First-principles data

With AM05, we obtain for Zn2Si (space group Fm-3m) a density of electronic states g(E) within roughly 0.4 eV on either side of the Fermi level of 0.266 states/eV per atom.
With mBEEF, we obtain for the (311) face of RaF2 (space group Fm-3m) (9.5 Å film) a calculated band gap E_g of 5.1 eV.
Calculations on a neutral Sr monovacancy (VSr) in Sr2Mg6Zn3 (space group P31m) (33-atom cell, from the pure elements) with SOGGA (remark: doubtful: it includes the strain energy of another functional's geometry) yield an E_form of 2.8 eV.
Calculations on a Cl-on-Te substitution (ClTe) (site 2 of 2) in Cd3Zn3S4Te2 (space group P3m1) (1 in 8) with HSE06 yield a calculated width of the largest electronic gap close to E_F of 1.020 eV and a calculated occupied-unoccupied gap of 0.000 eV.
With r²SCAN, we obtain for the (11-20) face of Ba2CaBiO6 (space group R-3) (9.2 Å film) a density of electronic states g(E) within roughly 0.2 eV on either side of the Fermi level of 1.059 states/eV per atom.
With PBEsol, we obtain for Rb4CuAu3O8 (space group Cm) (remark: doubtful: it relaxed to a cell whose proportions differ from the given one's by over 8%) an E_mix (ref. RbCuO2 and RbAuO2, both Cmcm) of 4.760 meV/atom and a hole effective mass (harmonic mean over directions) of 2.105 m₀.
Calculations on chalcopyrite CdSnAs2 (space group I-42d) with HSEsol (remark: doubtful) yield a calculated width of the largest electronic gap close to E_F of 0.229 eV and a calculated occupied-unoccupied gap of 0.229 eV. Measurements on it find a band gap of 0.26 eV (chalcopyrite, 0 K).
Calculations on neutral interstitial Ca (Ca_i) in Ca2Pt4Zn3Ga (space group P-4m2) (30-atom cell) with r²SCAN+SOC yield a density of electronic states g(E) within roughly 0.4 eV on either side of the Fermi level of 0.337 states/eV per atom.